Computed values

Task: estimate the r2SCAN result for LiScCoSb (F4̄3m, no. 216).
Answer: average volume of lithium atoms by Bader partitioning 3.1 Å^3, average volume of scandium atoms by Bader partitioning 11.4 Å^3, average volume of cobalt atoms by Bader partitioning 17.6 Å^3 and average volume of antimony atoms by Bader partitioning 27.8 Å^3

Task: estimate the r2SCAN result for NaHg₂IO₆ (R3̄, no. 148).
Answer: average volume of sodium atoms by Bader partitioning 7.6 Å^3, average volume of mercury atoms by Bader partitioning 18.7 Å^3, average volume of iodine atoms by Bader partitioning 8.4 Å^3 and average volume of oxygen atoms by Bader partitioning 12.9 Å^3